Computed values

amorphous InGaZnO4 generated with a cooling rate of 3 K/ps, O atom (neighbours Ga at 1.94 Å (which has 5 O), In at 2.16 Å (5 O), In at 2.16 Å (6 O), Ga at 2.31 Å (5 O)), melt-quench model no. 1, without defects, 1 eV smearing, energy calibration from the experimental ZnO peak position / r²SCAN with a full core hole (remark: not checked against measurements; a learned potential made the glass) / peak absorption cross section at the oxygen K edge (1st peak out of 3): 0.80 Mb / σ_abs at O K-edge peak 2 of 3: 0.99 Mb / O K-edge XANES peak cross-section (peak 3 of 3): 0.37 Mb